First-principles data

Au3Mg2 intermetallic (P-3m1, no. 164) by DFT (PBEsol) → density of states within about 0.4 eV of the Fermi level 0.328 states/eV per atom
zirconium tantalum carbide (ZrTa2C3) (C2/m, no. 12), W on the Ta site (site 2 of 2), 25% W substitution by DFT (PBE) → density of states within about 0.4 eV of the Fermi level 0.314 states/eV per atom
hafnium tantalum niobium carbide (HfTa2NbC4) (Cmmm, no. 65), Zr on the Ta site, 12.5% Zr substitution by DFT (PBEsol) → density of states within about 0.4 eV of the Fermi level 0.306 states/eV per atom
Pd2Te2SeS (Pm), I substituting for Se, 1 in 4 by rev-vdW-DF2 → density of states within about 0.4 eV of the Fermi level 0.462 states/eV per atom
Si3C2Ge (Imm2, no. 44), B on the C site, 10% B substitution by DFT (PBEsol) → density of states within about 0.4 eV of the Fermi level 0.093 states/eV per atom
Sb2AsPF (C2/m, no. 12) by DFT (PBE) → density of states within about 0.4 eV of the Fermi level 0.165 states/eV per atom
Ti2CSn MAX phase (P63/mmc) by DFT-LDA → density of states within about 0.4 eV of the Fermi level 0.483 states/eV per atom
gold copper antimonide (AuCuSb2) (P-3m1, no. 164) by DFT (PBEsol) (remark: doubtful: the k-mesh, or the interpolation on it, may be too coarse) → density of states within about 0.4 eV of the Fermi level 0.398 states/eV per atom
Hf5NbCN5 (P3m1, no. 156), Zr on the Hf site (site 4 of 5), 1/15 substitution by AM05 → density of states within about 0.4 eV of the Fermi level 0.299 states/eV per atom
FeNiB2 (Amm2) by DFT (PBEsol) → density of states within about 0.4 eV of the Fermi level 0.456 states/eV per atom, spin polarisation near the Fermi level -4.15 %, largest spin moment on one atom 0.887 μB
cesium manganese phosphide (CsMn2P2) (I4/mmm, no. 139), K on the Cs site, 1/5 substitution by DFT (PBE) → density of states within about 0.4 eV of the Fermi level 0.640 states/eV per atom, spin polarisation near the Fermi level -60.67 %, net spin moment of the cell 17.9 μB, largest spin moment on one atom 1.794 μB
PtCuAl4 intermetallic (P4/mmm, no. 123), neutral H at an interstitial site, calculated in a cell of 24 atoms by DFT (PBEsol) → density of states within about 0.4 eV of the Fermi level 0.319 states/eV per atom
Hf2CN (R-3m), Zr substituting for Hf, 1 in 14 by r2SCAN meta-GGA → density of states within about 0.4 eV of the Fermi level 0.206 states/eV per atom
barium iron niobium oxide (Ba2FeNbO6) (P4/mmm, no. 123) by DFT (PBE) (remark: not the ground state) → density of states within about 0.4 eV of the Fermi level 0.225 states/eV per atom, spin polarisation near the Fermi level -37.52 %, largest spin moment on one atom 3.308 μB
Si4Ge3C (P-43m, no. 215), Al on the Si site, 25% Al substitution by DFT (PBEsol) → density of states within about 0.4 eV of the Fermi level 0.275 states/eV per atom
InGaAsSb (R3m), Zn substituting for Ga, under +1.5% of biaxial strain in the (0001) plane (on the ordered crystal's own axes), 25% Zn by DFT (PBEsol) → density of states within about 0.4 eV of the Fermi level 0.200 states/eV per atom
HfC (I4/mmm), F substituting for C, under +1% of biaxial strain in the (001) plane, 1 in 16 by DFT (PBE) → density of states within about 0.4 eV of the Fermi level 0.186 states/eV per atom
manganese germanide (Mn3Ge) (Pm-3m, no. 221), Si on the Ge site, 25% Si substitution by DFT (PBE) → density of states within about 0.4 eV of the Fermi level 1.047 states/eV per atom, spin polarisation near the Fermi level 50.50 %, net spin moment of the cell 19.85 μB, largest spin moment on one atom 1.638 μB
SnGe (F-43m) by LDA (VWN) → density of states within about 0.4 eV of the Fermi level 0.073 states/eV per atom
CsK3 intermetallic (Fm-3m, no. 225) by WC (remark: doubtful: the pseudopotential, basis or grid may have caused an error) → density of states within about 0.4 eV of the Fermi level 0.721 states/eV per atom, energy of mixing from Cs and K in the Im-3m structure -7.077 meV/atom
Nb2MoN3 (P-6m2) by DFT (PBE) (remark: doubtful) → density of states within about 0.4 eV of the Fermi level 0.315 states/eV per atom
FeB-type TiSi (Pnma, no. 62) by DFT (PBEsol) → density of states within about 0.4 eV of the Fermi level 0.412 states/eV per atom
C15 Laves phase TaV2, W on the Ta site, 1/8 substitution by r2SCAN meta-GGA → density of states within about 0.4 eV of the Fermi level 1.286 states/eV per atom
gallium selenide (GaSe) (P63/mmc, no. 194) by DFT (PBEsol) → density of states within about 0.4 eV of the Fermi level 0.299 states/eV per atom
Zr2CN (R-3m, no. 166), S on the N site, 1/7 substitution by DFT-LDA → density of states within about 0.4 eV of the Fermi level 0.263 states/eV per atom
niobium molybdenum selenide (NbMoSe4) (Cm, no. 8), neutral antisite Nb on the Mo sublattice, calculated in a cell of 36 atoms by GFN1-xTB (tight binding) → density of states within about 0.4 eV of the Fermi level 0.743 states/eV per atom
TiMoS4 (R3m), P substituting for S (site 2 of 4), 1 in 16 by rev-vdW-DF2 → density of states within about 0.4 eV of the Fermi level 0.255 states/eV per atom
rock salt TiN, O on the N site, 1/16 substitution by WC → density of states within about 0.4 eV of the Fermi level 0.415 states/eV per atom
MoVS4 (P-6m2), As substituting for S (next to 3 Mo), 6.25% As by optB88-vdW → density of states within about 0.4 eV of the Fermi level 0.438 states/eV per atom, spin polarisation near the Fermi level -20.04 %, net spin moment of the cell 2.922 μB, largest spin moment on one atom 0.729 μB
tin silicide (Sn2Si5) (R3m, no. 160) by DFT-LDA → density of states within about 0.4 eV of the Fermi level 0.062 states/eV per atom
BiSbCl8 (Immm, no. 71) by DFT-LDA (remark: doubtful: the cells may differ in a second way, such as a distortion that only some of them made, so their differences needn't come from the stated change) → density of states within about 0.4 eV of the Fermi level 0.256 states/eV per atom
TaWS3Se (P3m1, no. 156) by DFT-LDA (remark: doubtful) → density of states within about 0.4 eV of the Fermi level 0.344 states/eV per atom